Simulation summary

| formula | symmetry | method | elastic constant C44 [GPa] | ν_VRH |
|---|---|---|---|---|
| CFN | I4mm, #107 | PET-MAD-S 1.6+D3(BJ) (machine-learned potential) | 1.20 | 0.338 |